Calculated properties

Crystal	Symmetry	Case	Theory	Remark	Result
Nb2W2Se5Te3	P3m1	neutral Nb vacancy (next to 6 Se), 36-atom cell, from the pure elements	DFT-LDA	doubtful: it includes the strain energy of another functional's geometry	formation energy E_f 4.8 eV
CaI2	Pnnm	(001) surface, 13.7 Å film	r2SCAN meta-GGA	-	electron affinity χ 2.2 eV
HfZrGeSiO8	I-4	-	DFT (PBE)	-	average volume per atom 10 A^3/atom
ordered Ta₀.₂₅Nb₀.₇₅O₂(010) slab	Cmmm, No. 65	3.5-Å-thick slab	DFT-LDA	doubtful: it includes the strain energy of another functional's geometry	E_surf 1.6 J/m2